DFT results

Within r2SCAN with a full core hole, an O atom (neighbours Ga at 1.85 Å (which has 4 O), Ga at 1.92 Å (5 O), In at 2.06 Å (4 O)) in amorphous 1:2:1 indium-gallium-zinc oxide (quenched sample no. 6, free of defects, convolved with a 1 eV broadening function, energies calibrated on the observed peak of ZnO) (remark: not checked against measurements; a learned potential made the glass) is found to have a peak cross-section of the O K-edge absorption (1st of 3 peaks) of 1.27 Mb, a peak cross-section of the O K-edge absorption (2nd of 3 peaks) of 0.97 Mb and a peak cross-section of the O K-edge absorption (3rd of 3 peaks) of 0.53 Mb. An O atom (neighbours Zn at 1.93 Å (which has 4 O), Zn at 1.93 Å (4 O), Zn at 1.93 Å (4 O)) in amorphous 2:1:3 indium-gallium-zinc oxide (quenched sample no. 2, free of defects, convolved with a 1 eV broadening function, energies calibrated on the observed peak of ZnO) was studied in LAK with a full core hole on r2SCAN geometries (remark: not checked against measurements; a learned potential made the glass), where its peak cross-section of the O K-edge absorption (1st of 2 peaks) equals 1.12 Mb and its peak cross-section of the O K-edge absorption (2nd of 2 peaks) equals 0.39 Mb. Within LAK with a full core hole on r2SCAN geometries, an O atom (neighbours Ga at 1.93 Å (which has 5 O), Ga at 1.96 Å (4 O), In at 2.10 Å (6 O), In at 2.28 Å (6 O); 3.58 Å from the defect) at an O vacancy (charge +2; the missing O was bonded to 3 Ga; nearest metals Ga at 1.6 Å, Ga at 2.4 Å, Ga at 3.1 Å, In at 3.3 Å and Ga at 3.6 Å) in indium gallium oxide (amorphous, 1 In per 5 Ga) (broadening of 1 eV, energy axis shifted so the ZnO peak matches experiment) (remark: not checked against measurements; a learned potential made the glass; includes a lasting rearrangement of the glass) is found to have a peak cross-section of the O K-edge absorption (1st of 4 peaks) of 1.17 Mb, a peak cross-section of the O K-edge absorption (2nd of 4 peaks) of 0.77 Mb, a peak cross-section of the O K-edge absorption (3rd of 4 peaks) of 0.67 Mb and a peak cross-section of the O K-edge absorption (4th of 4 peaks) of 0.42 Mb. Within r2SCAN with half a core hole, an O atom (neighbours Ga at 1.84 Å (which has 4 O), Ga at 1.86 Å (4 O), Ga at 1.89 Å (5 O)) in gallium zinc oxide (amorphous, 2 Ga per 1 Zn) (quenched sample no. 3, free of defects, convolved with a 1 eV broadening function, energies calibrated on the observed peak of ZnO) (remark: not checked against measurements; a learned potential made the glass) is found to have a peak cross-section of the O K-edge absorption (the only peak) of 1.55 Mb. An O atom (of a hydroxyl; neighbours Ga at 1.88 Å (which has 4 O), Zn at 2.07 Å (5 O); H at 0.969 Å; 0.97 Å from the defect) at interstitial H (charge +1; as a hydroxyl; nearest metals Ga at 2.4 Å, Zn at 2.5 Å, Ga at 2.8 Å, Zn at 2.9 Å and Ga at 3.1 Å) in amorphous 3:2:1 indium-gallium-zinc oxide (broadening of 1 eV, energy axis shifted so the ZnO peak matches experiment) was studied in r2SCAN with half a core hole (remark: not checked against measurements; a learned potential made the glass), where its peak cross-section of the O K-edge absorption (the only peak) equals 1.25 Mb. Within LAK with a full core hole on r2SCAN geometries, an O atom (neighbours Ga at 1.90 Å (which has 5 O), Zn at 2.05 Å (4 O), Zn at 2.06 Å (4 O), In at 2.16 Å (7 O)) in amorphous In-Ga-Zn oxide (In:Ga:Zn = 4:1:1) (defect-free, quenched sample 6, 1 eV broadening, energy scale calibrated to ZnO's measured peak) (remark: not checked against measurements; a learned potential made the glass) is found to have a peak cross-section of the O K-edge absorption (1st of 5 peaks) of 1.03 Mb, a peak cross-section of the O K-edge absorption (2nd of 5 peaks) of 0.91 Mb, a peak cross-section of the O K-edge absorption (3rd of 5 peaks) of 0.68 Mb, a peak cross-section of the O K-edge absorption (4th of 5 peaks) of 0.55 Mb and a peak cross-section of the O K-edge absorption (5th of 5 peaks) of 0.42 Mb. Within r2SCAN with half a core hole, an O atom (neighbours Ga at 1.83 Å (which has 4 O), Ga at 1.87 Å (5 O), Ga at 2.01 Å (6 O)) in amorphous 1:4:1 indium-gallium-zinc oxide (quenched sample no. 2, free of defects, convolved with a 1 eV broadening function, energies calibrated on the observed peak of ZnO) (remark: not checked against measurements; a learned potential made the glass) is found to have a peak cross-section of the O K-edge absorption (1st of 2 peaks) of 1.42 Mb and a peak cross-section of the O K-edge absorption (2nd of 2 peaks) of 0.84 Mb. The mean spectrum of 8 random O atoms in amorphous InGaZnO4 generated with a cooling rate of 3 K/ps (quenched sample no. 7, free of defects, convolved with a 1 eV broadening function, energies calibrated on the observed peak of ZnO) was studied in r2SCAN with a full core hole (remark: not checked against measurements; a learned potential made the glass), where its peak cross-section of the O K-edge absorption (the only peak) equals 1.00 Mb.